Formula	Symmetry	Case	Theory	Remark	Result
Ta2Nb2Ru	I4/mmm	(1 1 0) facet, slab thickness = 9.0 Å	vdW-DF3-opt1	doubtful: it includes the strain energy of another functional's geometry	surface energy γ 2.72 J m-2
ordered In0.75Al0.25As	Pm	neutral missing aluminum atom (site 1 of 2), 32-atom simulation cell, with respect to the elemental phases	PET-OMAD-S+D3(BJ) (machine-learned potential)	-	formation enthalpy 3.31 eV
Zr3Ni	Cmcm	(110) surface, 12.3 Å film	HSEsol	-	density of states within about 0.2 eV of the Fermi energy 0.646 states/eV per atom
Mg3Gd	Fm-3m	neutral antisite magnesium on the gadolinium sublattice, 32-atom host supercell	PBEsol	not the ground state	average outward displacement of the defect's nearest neighbors -0.124 Å; largest host-atom relaxation distance 0.124 Å
HfTi3V2Si4Ge2	Pmm2	-	PET-OMat-S (machine-learned potential)	-	maximum phonon frequency at Γ (simulation cell) 382.1 cm-1
HfTiNi2Cu2In2	P-4m2	-	OFR2	-	density of states within about 0.4 eV of the Fermi energy 0.484 states/eV per atom
full-Heusler MnFe2Si	-	yttrium replacing manganese, substituted fraction x = 1/8	PBEsol	-	density of states within about 0.4 eV of the Fermi energy 0.727 states/eV per atom; spin polarisation in the vicinity of the Fermi level 72.68 %; total magnetic moment per cell 20 Bohr magnetons; maximum local spin moment 2.560 Bohr magnetons
SrMoF6	C2	-	vdW-DF2	-	maximum local spin moment 1.674 Bohr magnetons
ZrTi3C2	P-3m1	neutral Zr vacancy, 36-atom cell	r2SCAN+D3(BJ)-ATM	doubtful: the average over energy may be far from the value at the Fermi level itself, and can even change the other way	density of states within about 0.4 eV of the Fermi energy 0.791 states/eV per atom
Ti6CoCu	I4/mmm	-	PET-OMat-S (machine-learned potential)	-	heat of formation -0.12 eV per atom
ScRhAs	P-62m	(10-10) facet, slab thickness = 11.4 Å	r2SCAN+SOC	-	computed E_gap 0.00 eV
Sc2AsSe	P4/mmm	neutral missing arsenic atom, 32-atom host supercell	r2SCAN+SOC	-	density of states within about 0.4 eV of the Fermi energy 0.451 states/eV per atom